Task: estimate the LAK on r²SCAN geometries result for an O atom (bonded to 1 In, 1 Ga and 1 Zn; 3.63 Å from the defect) at interstitial H (charge -1; as a hydroxyl; nearest metals Zn at 2.5 Å, Ga at 2.8 Å, In at 2.9 Å, Zn at 3.0 Å and Ga at 3.1 Å) in a-InGaZnO4 (cooling rate 270 K/ps) (remark: such values missed their lab check; a learned potential made the glass; metals trap two of the electrons, and in HSE06 such forms are almost never as stable as charge +1; includes a lasting rearrangement of the glass).
Answer: oxygen-17 quadrupolar coupling C_Q 4.59 MHz

Q: What does HSE06 on r²SCAN geometries give for an O atom (bonded to 1 In, 1 Ga and 2 Zn; 3.46 Å from the defect) at an O vacancy (charge +2; the missing O was bonded to 3 In and 1 Zn; nearest metals In at 2.2 Å, In at 2.6 Å, Zn at 2.7 Å, In at 2.7 Å and In at 3.3 Å) in amorphous In-Ga-Zn oxide (In:Ga:Zn = 2:1:1) (remark: such values missed their lab check; a learned potential made the glass; includes a lasting rearrangement of the glass)?
A: The oxygen-17 quadrupolar coupling C_Q is 3.92 MHz.

Task: estimate the r²SCAN result for an O atom (bonded to 3 Ga at 1.90 to 2.05 Å) in amorphous Ga2O3 (defect-free, quenched sample 3) (remark: such values missed their lab check; a learned potential made the glass).
Answer: oxygen-17 quadrupolar coupling C_Q 3.48 MHz and electric-field-gradient (EFG) asymmetry η 0.58

Q: What does LAK on r²SCAN geometries give for an O atom (bonded to 1 Ga and 3 Zn at 1.86 to 2.19 Å) in In-Ga-Zn oxide (amorphous, 1:4:1 metal atomic ratio) (sample 2, generated by quenching, no defect introduced) (remark: such values missed their lab check; a learned potential made the glass)?
A: The oxygen-17 quadrupolar coupling C_Q is 3.52 MHz.

Q: What does HSE06 on r²SCAN geometries give for an O atom (bonded to 1 In, 1 Ga and 1 Zn; to 1 In, 1 Ga and 2 Zn without the defect; 1.77 Å from the defect) at interstitial H (charge +1; as a hydroxyl; nearest metals Ga at 2.4 Å, Zn at 2.5 Å, Zn at 2.6 Å, Zn at 2.8 Å and Ga at 2.9 Å) in In-Ga-Zn oxide (amorphous, 1:1:2 metal atomic ratio) (remark: such values missed their lab check; a learned potential made the glass)?
A: The oxygen-17 quadrupolar coupling C_Q is 3.27 MHz.

Q: What does LAK on r²SCAN geometries give for an O atom (bonded to 4 Zn at 1.93 to 2.04 Å) in non-crystalline In-Zn oxide of metal composition In:Zn = 1:1 (sample 3, generated by quenching, no defect introduced) (remark: such values missed their lab check; a learned potential made the glass)?
A: The oxygen-17 quadrupolar coupling C_Q is 2.35 MHz.

Q: What does r²SCAN with semicore states give for an O atom (bonded to 1 In and 3 Zn at 2.01 to 2.11 Å) in amorphous In-Ga-Zn oxide (In:Ga:Zn = 3:1:2) (defect-free, quenched sample 6) (remark: such values missed their lab check; a learned potential made the glass)?
A: The oxygen-17 quadrupolar coupling C_Q is -2.01 MHz.

Q: What does r²SCAN give for an O atom (bonded to 2 Ga and 2 Zn at 1.90 to 2.19 Å) in non-crystalline Ga-Zn oxide of metal composition Ga:Zn = 2:1 (sample 1, generated by quenching, no defect introduced) (remark: such values missed their lab check; a learned potential made the glass)?
A: The oxygen-17 quadrupolar coupling C_Q is -3.72 MHz and the electric-field-gradient (EFG) asymmetry η is 0.25.